{"formula": "amorphous InGaZnO₄ with a low mass density of 4.75 g cm⁻³", "case": "O atom (neighbours Ga at 1.87 Å (which has 4 O), Ga at 2.03 Å (4 O), In at 2.21 Å (5 O), In at 2.28 Å (5 O); 2.63 Å from the defect) at interstitial H (charge -1; as H on metal; nearest metals Ga at 1.6 Å, In at 2.6 Å, Zn at 2.7 Å, In at 3.4 Å and Ga at 3.6 Å)", "xc": "HSE06 ΔSCF on r2SCAN geometries", "remark": "not checked against measurements; a learned potential made the glass; usually not the lowest form at this charge; without the cell's charged background, about 0.2 eV higher per unit of positive charge", "ΔBE(O 1s) relative to the O mean in the defect-free film [eV]": 0.34}